Crystal & Symmetry & Case & Functional & Calculated energy gap [eV] \\
\hline
AgPtSb & No. 216 & fixed CuPtSb cell & rSCAN & 0.00 \\
Mg3Te2S & Cc & - & LDA & 2.25 \\